1. hexagonal FeCo2(11-20) in P-6m2, 3.7 Å film: DFT-r2SCAN DOS within ~0.2 eV of E_F 0.697 states/eV per atom, spin polarization near E_F -67.17 %, max. atomic spin moment m_s 3.082 μ_B
2. brookite titanium(IV) oxide(010) in Pbca, 9.2 Å film: PBE+U electron affinity χ 4.7 eV [observed: TiO2 (phase not stated): electron affinity = 4.1 eV (from conduction band minimum versus vacuum)]
3. B27 titanium monosilicide: DFT (LDA) (remark: doubtful: it includes the strain energy of another functional's geometry) formation energy per atom -0.9 eV per atom [observed: formation enthalpy = -39.2 kcal/mol, or -0.85 eV/atom (298 K)]
4. rhombohedral Cd5S3SeTe(11-20) in R3m, 8.5 Å film: DFT-PBE electron affinity χ 4.2 eV
5. Hf3TaTeSe7, two-dimensional (2D) nanosheet: DFT-PBE (remark: doubtful) DOS within ~0.4 eV of E_F 0.321 states/eV per atom
6. CaN2 in I4/mmm, B substituting for N, 1 in 16: DFT (LDA) (remark: doubtful: it includes the strain energy of another functional's geometry) energy of substitution 0.7 eV
7. monoclinic Co2PdNiGe4 in Pm, Cu_Co center (6-fold site), 25% Cu: DFT-PBE DOS within ~0.4 eV of E_F 0.354 states/eV per atom
8. monoclinic KSbSe2(001) in P2/c, 18.8 Å film: rev-vdW-DF2 IP 5.0 eV